Calculated properties

* YBr3 in R-3: HISS theoretical band gap 5.6 eV
* La2PtNiB2N2 in P-4m2: HISS+SOC theoretical band gap 0.0 eV
* In2LuAlS6 in R3: DD-PBE0 theoretical band gap 2.5 eV
* tellurium disulfide (TeS2) in R-3m, no. 166, under uniaxial strain of +3.6% in the [11-20] direction: HSEsol theoretical band gap 0.4 eV